Simulation summary

- Cu substituting for Ni at the Σ3 (111)[1-10] symmetric tilt grain boundary in CsCl-type NiAl, one solute atom per 0.57 nm²: r2SCAN meta-GGA (remark: not checked against measurements) change in Griffith work of interfacial separation per solute atom (Rice-Wang, negative if embrittling), solute at the energetically preferred site on either fracture surface -0.47 eV, work of separation with solute minus that without, per area (solute at the most stable site of either fracture surface) -0.13 J m⁻², segregation energy at the free surface for the solute in its preferred site on either fracture surface, zero at a substitutional site in bulk NiAl (negative = segregates) -0.68 eV
- Zn at the coincidence interface of Ru(0001) with β-Si3N4(0001), one solute atom per 1.58 nm², matched at 25:3 surface cells, rotated by 30°, Si3N4 strained by 2.6% and 2.6%: DFT (PBEsol) (remark: the same calculation in r2SCAN missed its lab check; an idealized interface, with no sites tried inside the Si3N4; includes a transfer of charge that parted faces wouldn't have) change in ideal work of separation per segregant atom, Rice-Wang thermodynamic model, segregant on the Si3N4 fracture surface (negative if embrittling) 0.50 eV
- Al at the coincidence interface of Mo(110) with N-terminated TiN(111), one solute atom per 0.98 nm², matched at 14:13 surface cells, rotated by 0.8°, TiN strained by 0.2% and -2.7%: RPBE (remark: the same calculation in r2SCAN missed its lab check; an idealized interface, with no sites tried inside the TiN; the fracture surfaces are metastable) change in ideal work of separation per segregant atom, Rice-Wang thermodynamic model, segregant on the TiN fracture surface (negative if embrittling) -1.27 eV
- oxygen at the coincidence-lattice interface of molybdenum (110) with the nitrogen-terminated (0001) face of WC-type TaN, Γ = 1/1.05 atoms/nm², 15:14 interface supercell, twisted by 0.4°, TaN lattice strained 1.4% and -0.7%: r2SCAN meta-GGA (remark: this method missed its lab check; an idealized interface, with no sites tried inside the TaN; the fracture surfaces are metastable; the host has moments that may be an artifact) change in ideal work of separation per segregant atom, Rice-Wang thermodynamic model, segregant on the Mo fracture surface (negative if embrittling) -2.30 eV, segregation-induced change in ideal work of fracture per unit area, solute ending up on the Mo fracture surface -0.35 J m⁻²